Simulation summary

## a-InGaZnO₄ model prepared by cooling at 3 K/ps, O atom (of a hydroxyl; neighbours Ga at 1.84 Å (which has 4 O), Ga at 1.99 Å (3 O); H at 1.017 Å; 1.02 Å from the defect) at interstitial H (charge -1; as a hydroxyl; nearest metals Ga at 2.4 Å, Ga at 2.4 Å, Zn at 2.5 Å, In at 3.1 Å and In at 3.2 Å)
LAK on r2SCAN geometries results
remark: such values missed their lab check; a learned potential made the glass; metals trap two of the electrons, and in HSE06 such forms are almost never as stable as charge +1; includes a lasting rearrangement of the glass
NQCC C_Q for ¹⁷O: 4.54 MHz
asymmetry η_Q of the quadrupole coupling tensor: 0.81

## amorphous In-Ga-Zn oxide (In:Ga:Zn = 1:3:6), O atom (bonded to 1 Ga and 3 Zn; 3.24 Å from the defect) at an O vacancy (charge +2; the missing O was bonded to 1 In and 3 Zn; nearest metals Zn at 2.2 Å, In at 2.4 Å, Zn at 2.8 Å, Ga at 3.0 Å and Zn at 3.0 Å)
HSE06 on r2SCAN geometries results
remark: such values missed their lab check; a learned potential made the glass
NQCC C_Q for ¹⁷O: 2.29 MHz

## amorphous indium-gallium oxide (1:1 In:Ga), O atom (bonded to 1 In and 2 Ga at 1.89 to 2.03 Å), defect-free, quenched sample 3
HSE06 on r2SCAN geometries results
remark: such values missed their lab check; a learned potential made the glass
NQCC C_Q for ¹⁷O: 6.54 MHz

## amorphous Ga2O3, O atom (bonded to 3 Ga at 1.85 to 1.88 Å), defect-free, quenched sample 3
LAK on r2SCAN geometries results
remark: such values missed their lab check; a learned potential made the glass
NQCC C_Q for ¹⁷O: 5.46 MHz

## amorphous phase of In-Ga-Zn-O with 1:1:4 cation stoichiometry, O atom (bonded to 4 Zn; 3.21 Å from the defect) at an O vacancy holding one H (charge +1; as H on metal; the missing O was bonded to 1 In, 1 Ga and 2 Zn; nearest metals Ga at 1.9 Å, Zn at 2.0 Å, In at 2.5 Å, Zn at 2.6 Å and Zn at 3.3 Å)
HSE06 on r2SCAN geometries results
remark: such values missed their lab check; a learned potential made the glass
NQCC C_Q for ¹⁷O: -2.46 MHz

## amorphous phase of In-Ga-Zn-O with 3:1:1 cation stoichiometry, O atom (bonded to 3 In and 1 Ga at 1.90 to 2.24 Å), defect-free, quenched sample 4
r2SCAN results
remark: such values missed their lab check; a learned potential made the glass
NQCC C_Q for ¹⁷O: -1.87 MHz
asymmetry η_Q of the quadrupole coupling tensor: 0.84

## amorphous phase of In-Ga-Zn-O with 2:1:2 cation stoichiometry, O atom (bonded to 2 In, 1 Ga and 1 Zn; 3.78 Å from the defect) at an O vacancy holding two H (charge +2; as one H on metal and a hydroxyl; the missing O was bonded to 1 In, 1 Ga and 2 Zn; nearest metals Zn at 1.8 Å, Zn at 2.0 Å, Ga at 2.2 Å, In at 2.9 Å and Zn at 3.3 Å)
HSE06 on r2SCAN geometries results
remark: such values missed their lab check; a learned potential made the glass; the sign means little, as η is near 1
NQCC C_Q for ¹⁷O: -3.35 MHz

## amorphous In-Ga-Zn oxide (In:Ga:Zn = 1:2:1), O atom (bonded to 2 In and 1 Ga; 2.62 Å from the defect) at an O vacancy holding one H (charge -1; as H on metal; the missing O was bonded to 1 In, 2 Ga and 1 Zn; nearest metals Ga at 1.8 Å, In at 2.0 Å, In at 2.2 Å, Zn at 2.5 Å and In at 3.2 Å)
LAK on r2SCAN geometries results
remark: such values missed their lab check; a learned potential made the glass; the structure isn't a minimum in HSE06; metals trap two of the electrons, and in HSE06 such forms are almost never as stable as charge +1
NQCC C_Q for ¹⁷O: 4.39 MHz

## amorphous In-Ga-Zn oxide (In:Ga:Zn = 3:1:2), O atom (bonded to 4 In; 3.11 Å from the defect) at interstitial H (charge +1; as a hydroxyl; nearest metals Zn at 2.2 Å, Ga at 2.5 Å, In at 2.6 Å, In at 2.9 Å and In at 2.9 Å)
LAK on r2SCAN geometries results
remark: such values missed their lab check; a learned potential made the glass
NQCC C_Q for ¹⁷O: 1.56 MHz

## amorphous indium-gallium oxide (1:5 In:Ga), O atom (bonded to 1 In and 2 Ga; 2.79 Å from the defect) at an O vacancy holding two H (charge 0; as two H on metals; the missing O was bonded to 1 In and 3 Ga; nearest metals Ga at 2.1 Å, Ga at 2.1 Å, In at 2.3 Å, Ga at 2.8 Å and In at 3.5 Å)
r2SCAN results
remark: such values missed their lab check; a learned potential made the glass
NQCC C_Q for ¹⁷O: 5.59 MHz
asymmetry η_Q of the quadrupole coupling tensor: 0.25

## amorphous phase of In-Ga-Zn-O with 2:1:1 cation stoichiometry, O atom (bonded to 2 In, 1 Ga and 1 Zn; 3.88 Å from the defect) at interstitial H (charge -1; as H on metal; nearest metals Zn at 1.6 Å, In at 1.8 Å, In at 3.2 Å, In at 3.4 Å and Ga at 3.5 Å)
LAK on r2SCAN geometries results
remark: such values missed their lab check; a learned potential made the glass; usually not the lowest form at this charge; includes a lasting rearrangement of the glass
NQCC C_Q for ¹⁷O: -1.22 MHz

## amorphous gallium-zinc oxide (5:1 Ga:Zn), O atom (bonded to 3 Ga and 1 Zn; 3.56 Å from the defect) at interstitial H (charge +1; as a hydroxyl; nearest metals Ga at 2.4 Å, Zn at 2.4 Å, Ga at 2.6 Å, Ga at 3.1 Å and Ga at 3.2 Å)
r2SCAN results
remark: such values missed their lab check; a learned potential made the glass
NQCC C_Q for ¹⁷O: 3.81 MHz
asymmetry η_Q of the quadrupole coupling tensor: 0.42

## amorphous phase of In-Ga-Zn-O with 3:2:1 cation stoichiometry, O atom (bonded to 2 In and 1 Zn; 2.72 Å from the defect) at an O vacancy (charge +2; the missing O was bonded to 3 In and 1 Ga; nearest metals Ga at 2.1 Å, In at 2.3 Å, In at 2.4 Å, In at 2.8 Å and Zn at 2.9 Å)
r2SCAN results
remark: such values missed their lab check; a learned potential made the glass; includes a lasting rearrangement of the glass
NQCC C_Q for ¹⁷O: 5.55 MHz
asymmetry η_Q of the quadrupole coupling tensor: 0.30

## amorphous In-Zn oxide (In:Zn = 1:2), O atom (bonded to 2 In and 2 Zn; 2.82 Å from the defect) at interstitial H (charge -1; as H on metal; nearest metals Zn at 1.7 Å, Zn at 1.7 Å, Zn at 1.8 Å, Zn at 2.8 Å and In at 3.2 Å)
r2SCAN results
remark: such values missed their lab check; a learned potential made the glass; it may ionize in a larger cell; usually not the lowest form at this charge
NQCC C_Q for ¹⁷O: 1.77 MHz
asymmetry η_Q of the quadrupole coupling tensor: 0.34

## amorphous phase of In-Ga-Zn-O with 10:1:1 cation stoichiometry, O atom (bonded to 4 In; 2.85 Å from the defect) at an O vacancy (charge 0; the missing O was bonded to 2 In and 1 Ga; nearest metals Ga at 1.8 Å, In at 2.1 Å, In at 2.6 Å, In at 3.1 Å and In at 3.2 Å)
HSE06 on r2SCAN geometries results
remark: such values missed their lab check; a learned potential made the glass; it may ionize in a larger cell
NQCC C_Q for ¹⁷O: 2.63 MHz

## amorphous indium-zinc oxide (1:3 In:Zn), O atom (bonded to 2 In and 1 Zn; 2.87 Å from the defect) at interstitial H (charge -1; as H on metal; nearest metals Zn at 1.6 Å, Zn at 1.7 Å, Zn at 2.6 Å, Zn at 2.6 Å and Zn at 2.8 Å)
r2SCAN results
remark: such values missed their lab check; a learned potential made the glass; usually not the lowest form at this charge; includes a lasting rearrangement of the glass
NQCC C_Q for ¹⁷O: 5.40 MHz
asymmetry η_Q of the quadrupole coupling tensor: 0.28

## amorphous indium-zinc oxide (1:1 In:Zn), O atom (bonded to 4 In at 2.14 to 2.24 Å), defect-free, quenched sample 2
LAK on r2SCAN geometries results
remark: such values missed their lab check; a learned potential made the glass
NQCC C_Q for ¹⁷O: -1.96 MHz

## amorphous gallium-zinc oxide (2:1 Ga:Zn), O atom (bonded to 1 Ga and 2 Zn; 3.40 Å from the defect) at an O vacancy holding one H (charge -1; as H on metal; the missing O was bonded to 3 Ga; nearest metals Ga at 1.4 Å, Ga at 1.6 Å, Ga at 2.2 Å, Ga at 3.4 Å and Zn at 3.4 Å)
LAK on r2SCAN geometries results
remark: such values missed their lab check; a learned potential made the glass; metals trap two of the electrons, and in HSE06 such forms are almost never as stable as charge +1
NQCC C_Q for ¹⁷O: -3.72 MHz

## a-In₂O₃, O atom (bonded to 4 In; 3.88 Å from the defect) (the lower in coupling of 2 such) at interstitial H (charge -1; as a hydroxyl; nearest metals In at 2.6 Å, In at 2.7 Å, In at 2.8 Å, In at 2.9 Å and In at 3.0 Å)
r2SCAN results
remark: such values missed their lab check; a learned potential made the glass; metals trap two of the electrons, and in HSE06 such forms are almost never as stable as charge +1; includes a lasting rearrangement of the glass
NQCC C_Q for ¹⁷O: -3.19 MHz
asymmetry η_Q of the quadrupole coupling tensor: 0.26

## amorphous phase of In-Ga-Zn-O with 1:1:2 cation stoichiometry, O atom (bonded to 2 In and 2 Zn; 3.24 Å from the defect) at an O vacancy (charge +2; the missing O was bonded to 2 In and 2 Zn; nearest metals In at 2.0 Å, Zn at 2.4 Å, In at 2.5 Å, Zn at 3.2 Å and Zn at 3.3 Å)
r2SCAN results
remark: such values missed their lab check; a learned potential made the glass; includes a lasting rearrangement of the glass; the sign means little, as η is near 1
NQCC C_Q for ¹⁷O: -1.68 MHz
asymmetry η_Q of the quadrupole coupling tensor: 0.92

## amorphous phase of In-Ga-Zn-O with 1:3:2 cation stoichiometry, O atom (bonded to 2 Ga and 1 Zn; 3.65 Å from the defect) at interstitial H (charge +1; as a hydroxyl; nearest metals Zn at 2.5 Å, In at 2.5 Å, Ga at 2.5 Å, Zn at 2.6 Å and In at 2.7 Å)
HSE06 on r2SCAN geometries results
remark: such values missed their lab check; a learned potential made the glass
NQCC C_Q for ¹⁷O: 5.60 MHz